DFT results

Task: estimate the r2SCAN meta-GGA result for marcasite-type CuSe2.
Answer: density 6.27 g/cc, crystal binding energy relative to isolated atoms 3.12 eV/atom and total density of states (TDOS) at E_F 0.47 per eV per atom

Q: What does r2SCAN meta-GGA give for SrCu (space group P63/mmc, no. 194)?
A: The density is 4.02 g/cc, the energy relative to the most stable decomposition products is -29 meV/atom, the crystal binding energy relative to isolated atoms is 2.92 eV/atom and the total density of states (TDOS) at E_F is 0.51 per eV per atom.